Compound & Case & Functional & Hirshfeld charge of the selenium atom [e] & Hirshfeld charge on the methoxy ligand [e] \\
\hline
gaseous Se(OMe)⁻ & singlet, anion of: methoxoselenium & ωB97X-D3(BJ) & -0.62 & -0.38 \\